DFT results

crystal & symmetry & system & functional & remark & result \\
\hline
CdCoAl4O8 & F-43m & - & DFT (r2SCAN) & - & hole conductivity effective mass (directional harmonic mean) 4.436 m_0; maximum local spin moment 2.558 Bohr magnetons \\
HgMg2Zn2SeTe4 & Cm & - & DFT (r2SCAN) & - & hole conductivity effective mass (directional harmonic mean) 0.268 m_0 \\
Ba2BiTaO6 & Pmm2 & - & DFT (PBEsol) & doubtful & hole conductivity effective mass (directional harmonic mean) 1.102 m_0 \\
Ga2Al4P3Sb3 & Pmm2 & - & TASK & - & hole conductivity effective mass (directional harmonic mean) 0.245 m_0 \\
C6Al2Cl10N2S4 & P-1 & - & r2SCAN+D3(BJ) & doubtful & hole conductivity effective mass (directional harmonic mean) 3.002 m_0 \\
BaIn2O4 & R-3m & sheared by +1.8% between the [1-100] and [11-20] axes & rev-vdW-DF2 & doubtful & hole conductivity effective mass (directional harmonic mean) 2.711 m_0 \\
Mg4CdZnS6 & P2/m & - & optB88-vdW & - & hole conductivity effective mass (directional harmonic mean) 0.835 m_0 \\
MgAs2O6 & P-421m & - & SCAN & - & hole conductivity effective mass (directional harmonic mean) 2.319 m_0 \\
WO3 & P-42_1m & -0.8% [001] uniaxial strain & DFT (PBEsol) & doubtful & hole conductivity effective mass (directional harmonic mean) 1.700 m_0 \\
Rb2Ge2Se5 & P2_1/c & in the unit cell of K2Ge2Se5 & vdW-DF-C09 & doubtful & hole conductivity effective mass (directional harmonic mean) 2.469 m_0 \\
RbSrCl3 & R-3 & - & hybrid DFT (HSE06) & doubtful & hole conductivity effective mass (directional harmonic mean) 2.277 m_0 \\
In2AlSb3 & Imm2 & - & DFT (r2SCAN) & - & hole conductivity effective mass (directional harmonic mean) 0.098 m_0 \\